First-principles data

compound	space group	case	theory	remark	result
VHfTaO6	P42nm, No. 102	(100) face, 4.7 Å film	r2SCAN	-	net magnetization 0.2 Bohr magnetons per atom
Pt2PdF9	P321, No. 150	neutral platinum self-interstitial, 36-atom cell	optB88-vdW	doubtful: a missing or small moment may come from starting with too little spin, or none	N(E) within ~0.4 eV of EF 0.368 states/eV per atom
SrCu2Al3	Cmcm, No. 63	-	r2SCAN	-	N(E) within ~0.4 eV of EF 0.216 states/eV per atom
ScRh4	C2/m, No. 12	lutetium-on-scandium substitution, 1 in 6	r2SCAN+SOC	-	N(E) within ~0.4 eV of EF 0.999 states/eV per atom
CaTi2O4	Cmcm, No. 63	-	r2SCAN	-	N(E) within ~0.4 eV of EF 0.404 states/eV per atom
V2MoFe	P4/mmm, No. 123	copper-on-iron substitution, 1 in 8	r2SCAN+rVV10	doubtful: the reference from which the result counts may be unsound	substitutional energy 0.4 eV
GdZnPO	R-3m, No. 166	-	MACE-MPA-0 (machine-learned potential)	-	cell volume per atom 17 A^3/atom
RbCrSe2	R3m, No. 160	neutral selenium vacancy (site 2 of 2), 28-atom cell	r2SCAN	-	total magnetization of the cell 23 Bohr magnetons; highest spin moment of any atom 3.566 Bohr magnetons
SnGe2	I41/amd	(001) surface, 13.5 Å film, hydrogen-capped	r2SCAN+D3(BJ)+SOC	-	electron affinity (EA) 4.1 eV
AuCu4Zn4	I4/mmm, No. 139	mercury-on-zinc substitution, 1 in 12	MS-B86bl	doubtful: it includes the strain energy of another functional's geometry	substitutional energy 0.8 eV
RhSbO4	I41md	-	PBEsol	-	cell volume per atom 11 A^3/atom
Sc2Au4ZnGa	R-3m	(10-10) surface, 6.6 Å film	PET-OMAD-S (machine-learned potential)	-	surface formation energy 1.2 J/m^2
V4GaC3	P63/mmc	S substituting for C (site 1 of 2), 5.56% S	r2SCAN	-	a 2.945 Å; unit cell dimension c 22.52 Å; average distance from the dopant site to its 6 nearest neighbors 2.297 Å; relative change in volume per atom 2.271 %
Rh2Ga2Ge	P-3m1, No. 164	neutral rhodium-on-germanium antisite defect, 30-atom cell	HSE06	-	N(E) within ~0.4 eV of EF 0.380 states/eV per atom
V3Si2	P4/mbm	-	PET-MAD-S 1.6 (machine-learned potential)	without LO-TO splitting	ω_max(Γ) 523 cm^-1
LiFeHf2O6	R3	-	TPSSh	-	highest spin moment of any atom 4.138 Bohr magnetons
YClBr2	C2/m, No. 12	two-dimensional (2D) nanosheet, 3 layers	r2SCAN+D3(BJ)	-	mean nearest-neighbour distance 2.719 Å; height difference Δz between the highest and lowest atoms 15.85 Å; average spacing between adjacent layers 6.328 Å
Zr2Pd9Ga	P4/mmm	Ti substituting for Zr, 1 in 4	PBEsol	-	N(E) within ~0.4 eV of EF 0.414 states/eV per atom
CaPb2Te3	P-3m1, No. 164	-	SOGGA	-	ΔHf -0.7 eV/atom
Li2YO6I	R-3, No. 148	-	PBEsol	-	calculated largest spacing between adjacent energy levels near the Fermi level 2.888 eV; calculated E_gap (HOMO-LUMO) 2.888 eV
SrRhNiGa2	I-4m2, No. 119	-	HISS	-	N(E) within ~0.4 eV of EF 0.318 states/eV per atom
Al4NP3	Amm2, No. 38	neutral nitrogen vacancy, 32-atom cell, from the pure elements	r2SCAN	-	defect formation energy 3.8 eV
MnFeSi2	Fm-3m, No. 225	rhenium-on-manganese substitution, 1 in 8	r2SCAN	-	N(E) within ~0.4 eV of EF 0.691 states/eV per atom
TiV4Cr	C2/m	(010) surface, 10.4 Å film	r2SCAN	-	surface formation energy 2.5 J/m^2
CeNiB4	I4/mmm, No. 139	-	PBEsol	-	N(E) within ~0.4 eV of EF 0.876 states/eV per atom
AgCu2	C2/m, No. 12	-	vdW-DF3-opt2	-	N(E) within ~0.4 eV of EF 0.296 states/eV per atom
TaNbC2	R3m	neutral C vacancy (site 2 of 2), 28-atom cell, from the pure elements	r2SCAN	-	defect formation energy 2.4 eV
Rb2MnI6	Fm-3m, No. 225	(111) face, 12.8 Å film	HSE06	-	highest spin moment of any atom 3.997 Bohr magnetons
Hf3CSb	Cmcm, No. 63	(100) face, 3.5 Å film	PBEsol	-	N(E) within ~0.2 eV of EF 0.819 states/eV per atom
Ga2AlNAs2	Cm, No. 8	(010) face, 7.5 Å film	HSE06	-	calculated Eg^dir 2.096 eV
Pt2AgTe3	P-3m1, No. 164	neutral platinum self-interstitial, 36-atom cell, from the pure elements	r2SCAN+SOC	doubtful: it includes the strain energy of another functional's geometry	defect formation energy 0.9 eV
NbW2S3Te3	Cm	-	rVV10	-	N(E) within ~0.4 eV of EF 0.372 states/eV per atom